Relaxed structures from a DFT study of a vacancy of Si next to interstitial H in SiO2 (P3221)

They can include metastable forms and reference structures, such as a clean host or a free molecule. Learned potentials proposed many of the starting structures, and made any amorphous part.

A periodic cell (HO96Si47, net moment 1 μB), relaxed in r2SCAN:
144
Lattice="-12.2978 4.2601 0 -2.4596 -12.7802 0 7.3787 4.2601 10.8319" pbc="T T T"
Si -13.449 -6.18 0.02
Si -8.439 2.172 0.03
Si -8.645 -6.136 0.097
O -2.245 -6.502 0.326
O -11.903 2.628 0.515
O -4.606 -10.173 0.604
O -9.562 -1.959 0.627
O -4.531 -1.8 0.572
O -6.962 2.338 0.637
O -7.15 -5.922 0.666
O -12.161 -5.558 0.837
O -4.744 -6.959 0.959
O -12.052 -2.602 1.126
O -2.026 -2.386 1.13
O -2.172 -10.881 1.19
O -7.032 -2.341 1.198
O -4.504 1.695 1.189
O -9.475 1.88 1.23
O -9.676 -6.271 1.34
Si -1.266 -6.576 1.603
Si -6.095 -6.525 1.729
Si -3.515 -2.249 1.738
Si -3.64 -10.67 1.802
Si -8.498 -2.113 1.823
Si -5.962 1.923 1.83
Si -10.951 2.227 1.754
Si -11.091 -5.895 2.056
O -6.713 -7.824 2.442
O -1.286 -5.148 2.385
O -3.928 -3.679 2.362
O -1.707 0.711 2.408
O 0.731 -3.346 2.475
O -1.707 -7.769 2.58
O -6.432 0.579 2.568
O -8.595 -0.799 2.748
O -11.561 -7.274 2.769
O -8.806 -3.358 2.78
O 1.449 -0.803 2.78
O -5.811 -5.418 2.862
O -3.537 -1.128 2.896
O -5.966 3.079 2.948
O -3.597 -9.564 2.982
O -10.898 -4.708 3.209
Si -0.387 -4.162 3.269
Si -4.924 -4.245 3.502
Si -2.615 0.018 3.547
Si -7.521 -8.56 3.62
Si -7.571 0.095 3.605
Si -2.675 -8.441 3.683
Si -10.026 4.527 3.659
Si -9.64 -3.946 4.021
O -5.854 -3.026 3.992
O 0.457 -5.3 4.231
O -1.273 -3.219 4.205
O -3.627 -7.313 4.323
O -3.569 1.092 4.265
O -8.424 1.295 4.251
O -8.514 -7.611 4.44
O 1.169 1.181 4.392
O -8.812 -5.107 4.719
O -1.66 -0.649 4.662
O -4.01 3.625 4.683
O -4.117 -4.802 4.791
O -6.851 -0.733 4.789
O -9.133 3.755 4.767
O -1.759 -9.07 4.854
O 1.09 -4.666 5.225
O -9.638 -2.795 5.263
Si -6.148 -2.099 5.274
Si -1.264 -2.051 5.339
Si -3.616 2.243 5.393
Si -8.61 2.381 5.432
Si -8.497 -6.434 5.53
Si -3.6 -6.174 5.471
Si 1.234 2.34 5.509
O -2.107 -5.949 6.039
O 0.201 -1.871 5.958
O -4.791 -1.755 6.073
O -2.165 2.485 6.053
O 2.74 2.538 6.055
O -7.182 2.654 6.135
O -7.048 -6.203 6.184
H 0.742 -6.241 6.236
O -7.171 -2.891 6.244
O -2.297 -2.476 6.498
O 2.654 -2.459 6.547
O -4.701 1.799 6.503
O -4.535 -6.647 6.701
Si -8.712 -2.62 6.665
O 0.305 1.853 6.733
O -7.121 6.031 6.677
O 0.28 -6.842 6.838
Si -3.738 -2.263 7.186
Si 1.172 -2.274 7.179
Si -6.139 2.029 7.201
Si -1.221 -6.484 7.295
Si -1.211 1.984 7.251
Si 3.692 2.008 7.253
Si -6.006 -6.556 7.353
O -8.611 -1.239 7.603
O -9.189 -3.772 7.676
O -6.706 0.614 7.723
O -4.215 -3.656 7.83
O -1.764 0.564 7.764
O 3.14 0.615 7.838
O -1.876 -7.853 7.85
O 0.598 -3.573 7.949
O -3.973 4.8 7.983
O 1.186 -1.081 8.263
O -3.635 -1.169 8.371
O -5.957 3.088 8.411
O -6.004 -5.419 8.511
O -1.251 -5.353 8.464
O -1.198 3.044 8.466
O 3.717 3.089 8.455
Si -7.738 -0.261 8.615
Si 2.255 -8.521 8.951
Si 2.239 -0.095 8.971
Si -2.681 -0.011 8.959
Si -0.201 4.178 9.038
Si -4.961 -4.323 9.097
Si -0.309 -4.223 9.131
Si -5.019 4.222 9.072
O 3.563 -3.507 9.414
O 1.425 -7.324 9.63
O -3.621 1.147 9.577
O -5.946 5.416 9.639
O -6.823 -0.963 9.774
O 1.383 0.978 9.805
O -1.145 5.193 9.845
O -1.244 -3.143 9.906
O 3.227 -0.929 9.939
O -5.693 -3.224 9.996
O 0.896 3.556 10.043
O -3.877 -5.008 10.066
O -1.699 -0.564 10.104
O 5.744 3.683 10.061
O 0.683 -4.879 10.229
O -4.171 3.611 10.303
Si 3.632 -2.359 10.564
Si 6.307 2.339 10.739
Si 1.321 -6.236 10.815
Si -3.65 2.176 10.821
Si 1.364 2.228 10.818

A periodic cell (HO96Si47, charge +1, net moment 2 μB), relaxed in HSEsol:
144
Lattice="-12.3311 4.2716 0 -2.4662 -12.8149 0 7.3987 4.2716 10.8366" pbc="T T T"
Si -13.413 -6.197 0.019
Si -8.422 2.143 0.022
Si -8.662 -6.144 0.095
O -2.317 -6.553 0.275
O -11.989 2.878 0.458
O -4.618 -10.197 0.59
O -4.469 -1.934 0.564
O -7.186 -5.911 0.684
O -9.607 -2.051 0.687
O -7.031 2.367 0.771
O -4.808 -6.988 0.891
O -12.192 -5.529 0.89
O -2.173 -10.884 1.125
O -12.15 -2.576 1.07
O -9.596 1.902 1.094
O -7.028 -2.335 1.155
O -4.526 1.77 1.194
O -9.705 -6.248 1.32
O -1.885 -2.5 1.355
Si -1.315 -6.513 1.525
Si -10.996 2.39 1.646
Si -6.106 -6.507 1.71
Si -3.611 -10.624 1.767
Si -3.545 -2.213 1.819
Si -8.476 -2.076 1.819
Si -5.953 1.981 1.893
Si -11.086 -5.857 2.065
O -1.349 -5.011 2.144
O 0.521 -3.133 2.282
O -1.657 0.826 2.45
O -6.728 -7.74 2.51
O -3.833 -3.618 2.504
Si -1.001 -3.527 2.526
O -8.53 -0.683 2.614
O -1.734 -7.559 2.65
O -6.333 0.635 2.673
O -10.786 3.565 2.688
O -11.535 -7.204 2.832
O -5.721 -5.371 2.774
O -3.481 -0.989 2.816
O -3.531 -9.473 2.884
O -8.736 -3.218 2.906
O -5.931 3.155 2.976
O -10.841 -4.65 3.178
Si -4.896 -4.263 3.554
Si -7.545 0.119 3.595
Si -2.578 0.133 3.557
Si -9.999 4.587 3.645
Si -7.504 -8.531 3.663
Si -2.654 -8.387 3.673
Si -9.596 -3.954 4.032
O -1.469 -3.086 3.975
O -5.819 -3.045 4.018
O 0.772 -5.38 4.142
O -3.555 1.145 4.298
O -8.378 1.316 4.254
O -3.646 -7.38 4.427
O 1.189 1.173 4.372
O -8.501 -7.656 4.548
O -8.752 -5.15 4.633
O -1.647 -0.59 4.647
O -3.962 3.672 4.679
O -9.15 3.758 4.732
O -1.695 -9.085 4.76
O -4.124 -4.864 4.822
O 1.441 -4.628 4.771
O -6.95 -0.816 4.759
Si -1.351 -2.053 5.233
Si -6.221 -2.143 5.284
O -9.728 -2.932 5.372
Si -3.641 2.297 5.42
Si -8.645 2.393 5.42
Si -3.612 -6.217 5.536
Si 1.232 2.357 5.45
Si -8.5 -6.417 5.552
O 0.117 -2.072 5.85
O 2.728 2.548 6.014
H 0.628 -7.03 6.063
O -2.118 -5.99 6.082
O -4.921 -1.748 6.135
O -2.223 2.527 6.129
O -7.078 -6.164 6.241
O -7.245 -2.989 6.193
O -7.28 2.688 6.214
O -2.416 -2.482 6.342
O 2.591 -2.476 6.452
O -4.782 1.865 6.464
Si -8.736 -2.686 6.723
O 0.276 1.913 6.653
O -7.156 6.174 6.677
O -4.564 -6.624 6.765
O 0.339 -6.64 6.891
Si 1.123 -2.269 7.092
Si -3.781 -2.244 7.155
Si -6.187 2.071 7.221
Si 3.676 2.065 7.221
Si -1.195 -6.457 7.326
Si -1.202 2.024 7.256
Si -6.032 -6.501 7.399
O -8.548 -1.287 7.586
O 3.162 -8.052 7.821
O -4.205 -3.625 7.844
O -1.72 0.605 7.782
O -6.727 0.656 7.756
O 3.183 0.679 7.85
O -1.815 -7.836 7.89
O 0.61 -3.486 8.004
O 1.157 -0.962 8.031
O -4.011 4.913 8.052
O -3.579 -1.143 8.305
O -5.943 3.129 8.42
O 3.635 3.186 8.379
O -6.018 -5.351 8.536
O -1.198 -5.331 8.478
O -1.111 3.067 8.471
Si -7.696 -0.316 8.607
Si 2.243 -0.131 8.872
Si -2.644 -0.006 8.942
Si 2.17 -8.538 8.987
Si -4.9 -4.327 9.109
Si -0.278 -4.195 9.15
Si -4.995 4.221 9.108
Si -0.081 4.155 9.051
O 3.592 -3.676 9.446
O -3.593 1.118 9.594
O 1.393 -7.326 9.669
O 3.183 -1.1 9.744
O -6.73 -1.041 9.7
O 1.446 0.868 9.841
O -5.932 5.36 9.803
O -1.229 -3.157 9.947
O -3.799 -5.128 9.95
O 1.049 3.463 9.968
O -0.984 5.103 9.959
O -5.523 -3.254 10.112
O -1.675 -0.589 10.07
O 0.715 -4.861 10.228
O 5.482 3.55 10.179
O -4.102 3.588 10.279
Si 3.597 -2.455 10.499
Si 1.32 -6.213 10.829
Si -3.645 2.146 10.829
Si 1.421 2.149 10.795
Si 6.34 2.36 10.752

A periodic cell (HO96Si47, net moment 1 μB), relaxed in HSEsol:
144
Lattice="-12.3311 4.2716 0 -2.4662 -12.8149 0 7.3987 4.2716 10.8366" pbc="T T T"
Si -13.463 -6.224 0.026
Si -8.458 2.142 0.045
Si -8.685 -6.168 0.108
O -2.302 -6.534 0.353
O -11.953 2.649 0.52
O -4.648 -10.199 0.636
O -4.569 -1.83 0.603
O -7.212 -5.935 0.703
O -9.634 -1.996 0.671
O -7.008 2.362 0.682
O -4.814 -6.987 0.894
O -12.221 -5.576 0.881
O -2.207 -10.904 1.146
O -12.133 -2.628 1.07
O -2.043 -2.359 1.107
O -7.087 -2.343 1.158
O -4.545 1.706 1.17
O -9.528 1.923 1.217
O -9.738 -6.285 1.325
Si -1.28 -6.561 1.589
Si -6.114 -6.521 1.717
Si -3.513 -2.23 1.74
Si -3.646 -10.671 1.801
Si -8.526 -2.106 1.822
Si -5.978 1.96 1.843
Si -10.989 2.282 1.75
Si -11.125 -5.894 2.07
O -1.238 -5.102 2.297
O -3.874 -3.649 2.4
O -6.706 -7.786 2.493
O 0.733 -3.276 2.508
O -1.691 0.769 2.454
O -1.707 -7.688 2.637
O -6.43 0.635 2.615
O -8.581 -0.764 2.699
O 1.474 -0.741 2.739
O -11.581 -7.248 2.826
O -5.756 -5.394 2.795
O -8.802 -3.319 2.822
O -3.555 -9.537 2.939
O -3.522 -1.081 2.859
O -5.947 3.138 2.924
O -10.894 -4.691 3.186
Si -0.388 -4.136 3.237
Si -4.889 -4.251 3.492
Si -7.515 -8.562 3.633
Si -2.604 0.035 3.551
Si -7.576 0.095 3.603
Si -2.658 -8.439 3.691
Si -10.036 4.55 3.666
Si -9.65 -3.949 4.022
O -5.824 -3.05 3.993
O 0.434 -5.292 4.187
O -1.295 -3.239 4.187
O -3.561 1.077 4.295
O -8.428 1.265 4.285
O -3.629 -7.37 4.386
O 1.195 1.158 4.432
O -8.501 -7.642 4.484
O -1.662 -0.678 4.639
O -8.844 -5.137 4.693
O -4.003 3.612 4.662
O -9.157 3.724 4.735
O -1.735 -9.117 4.817
O -4.111 -4.848 4.768
O -6.877 -0.783 4.753
O 0.957 -4.755 5.258
O -9.669 -2.824 5.275
Si -6.174 -2.133 5.259
Si -1.302 -2.08 5.32
Si -3.647 2.24 5.397
Si -8.655 2.366 5.435
Si -8.537 -6.441 5.538
Si -3.625 -6.201 5.492
Si 1.229 2.342 5.511
O 0.145 -1.925 5.968
O -2.15 -5.968 6.083
O -4.857 -1.772 6.101
O -2.222 2.482 6.094
O 2.715 2.549 6.086
O -7.115 -6.192 6.228
O -7.209 -2.937 6.192
O -7.262 2.652 6.184
H 0.696 -6.245 6.252
O -2.365 -2.492 6.446
O 2.608 -2.474 6.512
O -4.77 1.818 6.463
O -4.596 -6.623 6.701
Si -8.724 -2.637 6.653
O 0.266 1.894 6.711
O -7.178 6.073 6.654
O 0.235 -6.861 6.846
Si -3.772 -2.262 7.18
Si 1.147 -2.273 7.169
Si -6.177 2.047 7.208
Si -1.247 -6.486 7.324
Si -1.232 2.004 7.259
Si 3.688 2.037 7.262
Si -6.051 -6.534 7.369
O -8.566 -1.259 7.575
O 3.117 -8.028 7.683
O -6.715 0.637 7.758
O -1.741 0.582 7.791
O -1.916 -7.827 7.909
O -4.233 -3.634 7.862
O 3.155 0.656 7.871
O 0.607 -3.538 8.003
O -3.983 4.862 8.013
O 1.191 -1.037 8.193
O -3.62 -1.152 8.332
O -5.944 3.116 8.392
O 3.741 3.125 8.446
O -6.035 -5.388 8.51
O -1.237 -5.334 8.459
O -1.205 3.07 8.459
Si -7.71 -0.303 8.611
Si 2.277 -8.539 8.949
Si 2.263 -0.123 8.953
Si -2.668 -0.021 8.954
Si -4.952 -4.349 9.11
Si -5.014 4.233 9.077
Si -0.185 4.157 9.062
Si -0.298 -4.229 9.152
O 3.616 -3.618 9.453
O -3.601 1.124 9.587
O 1.466 -7.355 9.66
O -6.775 -1.046 9.72
O -5.939 5.405 9.676
O 3.249 -1.035 9.835
O 1.436 0.886 9.877
O -3.861 -5.129 9.981
O -1.231 -3.176 9.953
O 0.946 3.463 9.964
O 5.779 3.667 10.023
O -1.093 5.101 9.974
O -5.61 -3.279 10.092
O -1.707 -0.611 10.087
O 0.69 -4.918 10.219
O -4.161 3.586 10.277
Si 3.629 -2.423 10.544
Si 6.327 2.344 10.734
Si 1.321 -6.261 10.825
Si -3.67 2.157 10.817
Si 1.374 2.18 10.818

A periodic cell (HO96Si47, charge -1), relaxed in HSEsol:
144
Lattice="-12.3311 4.2716 0 -2.4662 -12.8149 0 7.3987 4.2716 10.8366" pbc="T T T"
Si -8.607 -6.371 0.002
Si -1.191 -2.103 0
Si -10.983 -1.923 0.04
Si -8.656 2.26 0.118
O -11.976 -5.939 0.41
O -4.577 -10.624 0.533
O -7.12 -6.118 0.575
O -4.654 -1.734 0.631
O -2.019 -11.764 0.733
O -2.188 -5.979 0.66
O -9.537 -1.69 0.696
O -12.072 2.368 0.659
O -7.199 2.515 0.758
O -4.637 -6.798 1.08
O -2.216 -2.582 1.142
O -7.094 -2.524 1.133
O -9.589 -6.762 1.197
O -12.022 -2.334 1.189
O -9.628 1.604 1.225
O -4.67 1.805 1.168
Si -3.383 -11.122 1.499
Si -11.137 -6.393 1.635
Si -6.092 -6.565 1.718
Si -1.163 -6.449 1.805
Si -8.528 -2.256 1.81
Si -3.649 -2.244 1.781
Si -6.109 2.039 1.848
Si -11.066 1.973 1.855
O -6.566 -7.939 2.406
O -11.636 -7.736 2.43
O -9.041 -3.631 2.443
O -3.089 -9.905 2.539
O -1.618 -7.817 2.479
O -4.205 -3.582 2.458
O -1.45 0.486 2.461
O -6.578 0.66 2.526
O 0.697 -3.571 2.641
O -6.041 -5.415 2.842
O -11 -5.299 2.86
O -3.507 -1.079 2.875
O 1.418 -1.1 2.901
O -1.15 -5.349 2.98
O -8.423 -1.15 2.968
O -5.983 3.161 2.992
Si -2.516 -8.698 3.454
Si -7.472 -8.531 3.595
Si -5.076 -4.355 3.56
Si -10.02 -4.264 3.561
Si -7.498 -0.036 3.648
Si -2.511 -0.026 3.572
Si -9.967 4.296 3.555
Si -0.245 -4.269 3.736
O -3.377 1.204 4.139
O -3.586 -7.729 4.238
O -8.336 -7.377 4.283
O -10.841 -3.071 4.266
O -5.99 -3.305 4.354
O -8.438 1.047 4.356
O 1.375 0.972 4.401
O -4.077 -5.142 4.54
O -1.234 -3.231 4.461
O -1.611 -9.3 4.636
O -8.942 3.599 4.597
O -9.119 -4.939 4.718
O -6.56 -0.753 4.737
O -4.051 3.642 4.719
O -1.834 -0.741 4.85
O 0.696 -4.934 4.857
Si -3.653 -6.492 5.303
Si -8.538 -6.257 5.412
Si -6.164 -2.138 5.446
Si -3.586 2.243 5.351
Si 1.323 2.204 5.422
Si -8.579 2.261 5.404
Si 1.292 -6.296 5.463
Si -1.384 -2.099 5.595
O -2.213 -6.239 5.984
O -7.15 -5.908 6.147
O -2.195 2.475 6.114
O 2.776 2.467 6.051
O -4.781 -1.901 6.198
O -9.673 -1.69 6.238
O -7.19 2.47 6.178
O 0.045 -1.802 6.255
O 2.592 -2.389 6.447
O -4.694 1.708 6.383
O 0.253 -6.907 6.531
O -4.703 -6.708 6.515
O -7.261 -2.595 6.516
O -7.097 5.992 6.52
O 0.296 1.881 6.618
O -2.411 -2.607 6.747
Si -1.181 -6.591 7.172
Si -6.057 1.959 7.204
Si 3.793 1.955 7.183
Si -6.097 -6.388 7.27
Si -8.6 -2.227 7.319
Si 1.222 -2.231 7.256
Si -1.155 2.079 7.273
Si -3.825 -2.195 7.447
O 3.263 0.586 7.837
O -1.684 -7.899 7.945
O -6.486 0.599 7.921
O -4.114 5.036 7.914
O 3.189 -7.864 7.974
O 0.844 -3.622 7.958
O -1.581 0.72 7.993
O -1.056 -5.389 8.237
O -3.605 -0.855 8.27
O -5.84 3.113 8.306
O 3.883 3.055 8.344
O -6.025 -5.277 8.441
O 1.362 -1.101 8.389
O -1.143 3.248 8.383
O 4.012 -5.408 8.45
O -4.511 -3.248 8.453
Si -0.122 -4.338 9.023
Si 2.33 0.009 9.017
Si -5.017 4.29 9.009
Si 2.282 -8.618 9.058
Si -7.369 -0.013 9.15
Si -2.584 0.063 9.071
Si -0.189 4.334 9.079
Si -5.404 -4.157 9.455
O 3.943 -3.097 9.623
O 1.429 1.185 9.648
O 1.243 -7.596 9.731
O -1.099 -3.291 9.748
O -6.048 5.332 9.673
O -1.082 5.513 9.715
O -3.461 1.203 9.771
O 0.836 -5.053 10.109
O -1.676 -0.747 10.11
O -6.747 -3.401 10.164
O 3.249 -0.629 10.169
O 5.674 3.543 10.201
O 0.713 3.649 10.222
O -4.066 3.708 10.169
O -6.542 -0.49 10.389
O -4.406 -4.905 10.472
H -5.667 -1.018 10.739
Si 1.303 -6.416 10.821
Si 3.799 -2.013 10.79
Si 1.298 2.277 10.82
